With PBE, we obtain for In2GaAlO6 in R3 (+1.2% uniaxial strain along [1-100]) an E_strain of 1.072 meV atom⁻¹ and a σ_uniaxial (tensile > 0) of 2.743 GPa.

With MACE-MPA-0+D3(BJ) (machine-learned potential), we obtain for sodium sulfate-V (-1.5% equibiaxial strain in (001)) an E_strain of 1.842 meV atom⁻¹ and an average in-plane stress (σxx + σyy)/2 (tensile > 0) of -1.628 GPa.